DFT results

* Ta2WSnS8 [#8]: r2SCAN+D3(BJ) unit-cell edge length a 25.04 Å, unit-cell parameter b 3.359 Å, c-axis lattice parameter 5.848 Å, density 6.389 g/cm3, mean nearest-neighbor separation 2.456 Å, ∠(a, c) of the conventional cell 103.3 deg
* Co3Pt2Pd5 [P4/mmm]: PBEsol density of states within about 0.2 eV of the Fermi energy 1.063 states/eV per atom, DOS spin polarization near EF -51.56 %, maximum spin magnetic moment on a single atom 2.015 Bohr magnetons
* HfTiP [#189], ε_[11-20] = +1%, uniaxial: r2SCAN avg. transverse strain εT -0.263 %
* GaBN2 [R3m]: PET-OMAD-S (machine-learned potential) C44 139.2 GPa, ν (Hill average) 0.264, empirical-model Hv 20.48 GPa, longitudinal wave speed cL in a polycrystal 8.966 km s⁻¹, S-wave velocity of the polycrystalline material 5.079 km s⁻¹, Debye temperature from elastic wave velocities 821.7 K